First-principles data

According to r2SCAN with independent particles and HSE06's gap, at 157 nm, F₅HLiP (P1) (gap: HSE06, wavelength: 157, thickness: 500) has a n at 157 nm (for ħω < direct E_g) of 1.49 and a double refraction at 157 nm (if that is longer than the direct-gap wavelength) of 0.017.